DFT results

[DD-PBE0 on HSE06 geometries] wurtzite aluminum nitride, nitrogen vacancy paired with beryllium substituting for aluminum (VN–BeAl), charge -1, spin 1/2, about Cs symmetry, nucleus: Al with 3 N at 1.92 to 1.96 Å, 2.98 Å from the atom with the most spin, mean of 2 alike (remark: the sign means little, as η is near 1): quadrupole coupling eQVzz/h of ²⁷Al = 5.10 MHz